First-principles data

orthorhombic BeSrAs<sub>2</sub> (space group Fmm2, no. 42) by r²SCAN → As 4s PDOS per atom integrated over occupied states 1.6, E<sub>F</sub>-referenced center of mass of the occupied As 4s partial DOS -11.03 eV, As 4p PDOS per atom integrated over occupied states 3.9, E<sub>F</sub>-referenced center of mass of the occupied As 4p partial DOS -3.24 eV